Computed values

At the N12 level, Co2NiCu3Sn6 [R-3, rhombohedral] shows a density of states within about 0.4 eV of the Fermi energy of 0.553 states/eV per atom.

According to PBEsol, CaMgAg2 [C2/m, monoclinic] has a density of states within about 0.4 eV of the Fermi energy of 0.476 states/eV per atom and a highest Γ-point phonon frequency of the simulation cell of 243.7 cm-1.

At the rVV10 level, Ti4SnGeAs2Te4 [I-42m] shows a density of states within about 0.4 eV of the Fermi energy of 0.640 states/eV per atom.

At the rev-vdW-DF2 level, Mg3Zn2 [Immm, orthorhombic] shows a density of states within about 0.4 eV of the Fermi energy of 0.326 states/eV per atom.

According to r2SCAN, LuScBiTe [P1] has a density of states within about 0.4 eV of the Fermi energy of 0.524 states/eV per atom, a highest Γ-point phonon frequency of the simulation cell of 186.4 cm-1 and an E_mix (ref. Sc2BiTe and Lu2BiTe, both R-3m) of -0.893 meV per atom.

At the PBEsol level, Sr2MgAlIn2 [Cm] shows a density of states within about 0.4 eV of the Fermi energy of 0.455 states/eV per atom, an isotropic shear modulus μ (Hill approximation) of 25.56 GPa, a Hill-averaged Young's modulus of 62.81 GPa, a highest Γ-point phonon frequency of the simulation cell of 238.2 cm-1, an E_mix (ref. Sr2MgIn3 and Sr2MgAl3, both Cm) of -5.582 meV per atom and a VRH Poisson's ratio of 0.229.

At the PBEsol+SOC level, CrWSb4 [I422] shows a density of states within about 0.4 eV of the Fermi energy of 0.712 states/eV per atom, a largest single-site spin moment (m_max) of 2.586 Bohr magnetons and a maximum magnitude of the site-projected orbital moment of 0.020 Bohr magnetons.

According to SCAN+rVV10, Al4AsS3 [I4/mmm, tetragonal] has a density of states within about 0.4 eV of the Fermi energy of 0.301 states/eV per atom.

According to PBEsol, ZrAgZn [P-6m2] has a density of states within about 0.4 eV of the Fermi energy of 0.522 states/eV per atom.

At the r2SCAN level, NbWMo2Si8 [Pmmm] shows a density of states within about 0.4 eV of the Fermi energy of 0.212 states/eV per atom.

According to PBEsol, Ta10SiGe [C2/m, monoclinic] has a density of states within about 0.4 eV of the Fermi energy of 0.810 states/eV per atom and a highest Γ-point phonon frequency of the simulation cell of 296.0 cm-1.

At the PBEsol level, L12 Ni3Fe [Pm-3m] shows a density of states within about 0.4 eV of the Fermi energy of 0.863 states/eV per atom, a spin polarization ratio near the Fermi energy of -59.48 % and a largest single-site spin moment (m_max) of 2.872 Bohr magnetons. As measured, it has an ordered moment of 2.97 μB (Cu3Au type (L1_2), for Fe, 298 K, neutron diffraction and magnetization).

At the OFR2 level, LaAuInGa2 [C2, monoclinic] shows a density of states within about 0.4 eV of the Fermi energy of 0.311 states/eV per atom.

At the PBEsol level, YLu3Al4 [Im-3m, cubic] shows a density of states within about 0.4 eV of the Fermi energy of 0.441 states/eV per atom, an isotropic shear modulus μ (Hill approximation) of 39.24 GPa, a Hill-averaged Young's modulus of 99.32 GPa, a highest Γ-point phonon frequency of the simulation cell of 288.0 cm-1, an E_mix (ref. YAl and LuAl, both Pm-3m) of 5.233 meV per atom and a VRH Poisson's ratio of 0.266.

According to optB86b-vdW, Ge6SiC [Pm, monoclinic] has a density of states within about 0.4 eV of the Fermi energy of 0.154 states/eV per atom.

According to r2SCAN, ZrGe [P21/m] has a density of states within about 0.4 eV of the Fermi energy of 0.365 states/eV per atom.